First-principles data

a-InGaZnO$_{4}$ model prepared by cooling at 270 K/ps, Zn atom (bonded to 4 O; 2.67 Å from the defect) at an O vacancy holding one H (charge +1; as H on metal; the missing O was bonded to 1 In, 1 Ga and 1 Zn; nearest metals Ga at 2.0 Å, In at 2.1 Å, Zn at 2.7 Å, In at 3.1 Å and Ga at 3.4 Å)
functional: LAK on r2SCAN geometries
remark: such values missed their lab check; a learned potential made the glass; the sign means little, as η is near 1
zinc-67 quadrupolar coupling C_Q: -27.1 MHz